Calculated properties

[WC] monoclinic FeAl₂Cd₄ in C2/m (remark: doubtful: it includes the strain energy of another functional's geometry): E_mix (ref. FeAl₆ and FeCd₆, both Cmcm) = 65.12 meV atom⁻¹